DFT results

formula, space group, case, functional, remark, me* [mₑ], expt.
SiC, Pbca, -, r²SCAN, -, 0.42, SiC (phase not stated): electron mass 0.6 m_e
gallium(III) phosphate, "I-4, #82", -, "HSE06 with spin-orbit coupling where it matters, over all directions", -, 0.56, -
O5SSi, "P2_12_12_1, #19", -, "HSE06 with spin-orbit coupling where it matters, over all directions", -, 0.52, -
Ca3MgCdO5, P1, -, "HSE06 with spin-orbit coupling where it matters, over all directions", -, 0.39, -
GeSe4Si, "I-4, #82", -, "r²SCAN+rVV10, without spin-orbit coupling, over all directions", -, 0.63, -
SrSO4, Cmcm, -, "HSE06 with spin-orbit coupling where it matters, over all directions", -, 0.51, -
Al2Be2MgN4, "P-3m1, #164", -, "HSE06 with spin-orbit coupling where it matters, over all directions", -, 0.55, -
KNa2NbS4, "P-42_1c, #114", -, r²SCAN+rVV10, -, 1.32, -
Mg8CdMo15O32, Cm, carriers: electrons, "HSE06 with spin-orbit coupling where it matters, over all directions", without spin-orbit coupling, 15.51, -
Mg4S5Zn, "P2_1, #4", -, "r²SCAN, without spin-orbit coupling, over all directions", -, 0.28, -
ZnGeO3, C2/c, carriers: electrons, "HSE06 with spin-orbit coupling where it matters, over all directions", -, 0.29, -
HgBeS2, I-42d, -, "r²SCAN, without spin-orbit coupling, over all directions", -, 0.26, -
strontium dialuminate, "C2/c, #15", carriers: electrons, "HSE06 with spin-orbit coupling where it matters, over all directions", -, 0.44, -
Li2BeGeS4, I-4, -, "r²SCAN, without spin-orbit coupling, over all directions", -, 0.95, -
AuO2Y, "R-3m, #166", -, "HSE06 with spin-orbit coupling where it matters, over all directions", -, 0.39, -